Simulation summary

Formula, Space group, Method, Remark, Formation energy [eV atom⁻¹]
Mo8 Nb1 Ta1 W2, No. 2, PBEsol, -, -0.08
Ag1 Ba2, No. 164, HSE06, -, -0.12
Ba2Sr2CaO5, Cm, SevenNet-l3i5 (machine-learned potential), -, -2.62
Ca8 N2 P2 Se1 Te1, No. 38, BEEF-vdW, -, -1.27
Al1 Cu1 Sr2, No. 160, OFR2, -, -0.15
InB3Sb2As2, Amm2, SevenNet-0 (machine-learned potential), -, 0.28
C2 Nb3, No. 12, HSE06, doubtful: it includes the strain energy of another functional's geometry, -0.70
As1 Mn1 Ru2, No. 225, RPA@PBEsol, doubtful: it includes the strain energy of another functional's geometry, -0.21
As2 H2 O6 Zr1, No. 164, MACE-MPA-0+D3(BJ) (machine-learned potential), doubtful: it relaxed to a cell whose proportions differ from the given one's by over 8%, -1.63
Ba1 Ca1 Si4, No. 20, MACE-MPA-0 (machine-learned potential), -, -0.33
Ga2 S2 Se1, No. 109, vdW-DF3-opt2, -, -0.69
Cd3 Mg1 S1 Se1 Te2, No. 6, optB88-vdW, doubtful: it includes the strain energy of another functional's geometry, -0.69